compound & symmetry & case & functional & remark & result \\
\hline
BaCu2GeS4 & P3121 & Cu on Ge's site & HSE06 & - & trap level E_t − E_v (−/2−) 1.03 eV; trap depth E_c − E_t (−/2−) 1.36 eV; trap level E_t − E_v (2−/3−) 2.18 eV; trap depth E_c − E_t (2−/3−) 0.21 eV \\
3R-MoSeS & R3m & H in an interstitial position (H_i) & HSE06 & - & trap level E_t − E_v (+/0) 1.03 eV; trap depth E_c − E_t (+/0) 0.34 eV; trap level E_t − E_v (0/−) 1.33 eV; trap depth E_c − E_t (0/−) 0.04 eV \\
rhombohedral LaAlO3 & R-3c & substitutional Ca on the La site next to substitutional Mg on the Al site (CaLa–MgAl) & HSE06 & a level of Ca_La–Mg_Al may be missing & trap level E_t − E_v (0/2−) 0.68 eV; trap depth E_c − E_t (0/2−) 4.78 eV \\
ZnTiF6 & R-3 & substitutional O on the F site (OF) & r2SCAN with HSE06 band edges & - & trap level E_t − E_v (2+/+) 1.13 eV \\
BaGa4O7 & Pmn21 & substitutional Pr on the Ba site (PrBa) & r2SCAN with HSE06 band edges & 4f levels left out & trap level E_t − E_v (+/0) 4.55 eV; trap depth E_c − E_t (+/0) 0.03 eV \\
monoclinic RbTaO3 & - & substitutional W on the Ta site (WTa), site multiplicity 4, Wyckoff letter i, coordinates 0.26, 0, 0.7 & r2SCAN with HSE06 band edges & - & trap level E_t − E_v (+/0) 3.92 eV; trap depth E_c − E_t (+/0) 1.22 eV; trap level E_t − E_v (0/−) 4.77 eV; trap depth E_c − E_t (0/−) 0.36 eV \\
BaZrN2 & P4/nmm & Ho on Ba's site & r2SCAN with HSE06 band edges & further charges may be stable; 4f levels left out & trap level E_t − E_v (+/0) 2.06 eV \\
DyNbO4 & I41/a & W on Nb's site & DD-RSH-CAM & 4f levels left out & trap level E_t − E_v (0/−) 5.37 eV; trap depth E_c − E_t (0/−) 1.26 eV \\
RuTe2 & Pa-3 & vacant Te site (VTe) & HSE06 & - & trap level E_t − E_v (2+/+) 0.32 eV; trap depth E_c − E_t (2+/+) 0.42 eV; trap level E_t − E_v (+/0) 0.53 eV; trap depth E_c − E_t (+/0) 0.20 eV \\
Rb3Tl2I5 & C2/m & interstitial Rb (Rb_i) & r2SCAN+rVV10 with HSE06 band edges & further charges may be stable & trap level E_t − E_v (+/0) 2.33 eV; trap depth E_c − E_t (+/0) 1.48 eV \\
CaMgGe2O6 & C2/c & Li on Mg's site & r2SCAN with HSE06 band edges & - & trap level E_t − E_v (3+/2+) 0.42 eV \\
Ag2MgGeO4 & I-4 & Mg-on-Ag antisite (MgAg), crystallographic site 2a located at 0, 0, 0 & r2SCAN with HSE06 band edges & further charges may be stable & trap level E_t − E_v (+/0) 1.93 eV \\
La3CoWO6S3 & P63/m & Zr on La's site & HSE06 & further charges may be stable & trap level E_t − E_v (+/0) 1.09 eV; trap depth E_c − E_t (+/0) 0.89 eV \\
Mg2P2Se6 & R-3 & substitutional As on the Se site (AsSe) & r2SCAN+rVV10 with HSE06 band edges & - & trap level E_t − E_v (+/0) 0.42 eV; trap depth E_c − E_t (+/0) 2.59 eV; trap level E_t − E_v (0/−) 1.20 eV; trap depth E_c − E_t (0/−) 1.81 eV \\
Al2Ge2O7 & C2/c & Sb on Ge's site & DD-RSH-CAM & further charges may be stable & trap level E_t − E_v (+/−) 5.59 eV; trap depth E_c − E_t (+/−) 2.35 eV \\
LiTa3O8 & C2/c & substitutional Ti on the Ta site (TiTa), at (0.24, 0.09, 0.75), Wyckoff 8f & r2SCAN with HSE06 band edges & - & trap level E_t − E_v (2+/+) 0.85 eV \\